First-principles data

| Crystal | Space group | Functional | Lattice thermal conductivity at 300 K by Slack's formula [W/(m K)] | lab value |
|---|---|---|---|---|
| Ca2Ga4Si5O18 | Cccm | Slack's formula on r²SCAN's elastic constants | 1.44 | - |
| La2Si3O9 | P63/m | Slack's formula on r²SCAN's elastic constants | 2.05 | - |
| orthorhombic Zn2TiON2 | Cmc2_1, orthorhombic | Slack's formula on r²SCAN's elastic constants | 3.8 | - |
| Ca3Al2O6 | R-3 | Slack's formula on r²SCAN's elastic constants | 2.75 | - |
| monoclinic Ra5MoN5 | C2/m, monoclinic | Slack's formula on r²SCAN+rVV10's elastic constants | 0.617 | - |
| Sc4C3 | I-43d | Slack's formula on r²SCAN+rVV10's elastic constants | 13.7 | - |
| ilmenite-type CuVO3 | R-3 | Slack's formula on r²SCAN's elastic constants | 1.3 | - |
| orthorhombic Hg2ZnS3 | Cmc2_1, orthorhombic | Slack's formula on r²SCAN's elastic constants | 0.889 | - |
| orthorhombic Y3InS6 | Pnnm, orthorhombic | Slack's formula on r²SCAN's elastic constants | 2.3 | - |
| GaSiO3 | P-31m | Slack's formula on r²SCAN's elastic constants | 13.3 | - |
| tetragonal LiAlS2 (lithium aluminum disulfide) | I-42d, tetragonal | Slack's formula on r²SCAN's elastic constants | 4.4 | - |
| magnesium aluminium oxide spinel | - | Slack's formula on r²SCAN+rVV10's elastic constants | 17.29 | thermal conductivity 15.1 W/(m K) (spinel, ceramic) |